Crystal  Space group  Functional  Volumetric mass density [g/cm^3]  Energy relative to the most stable decomposition products [meV per atom]  Cohesive energy E_c [eV/atom]  DOS at E_F [per eV per atom]
rhombohedral TiTaNb2C4  R-3m, no. 166  r2SCAN  8.77  24  7.75  0.34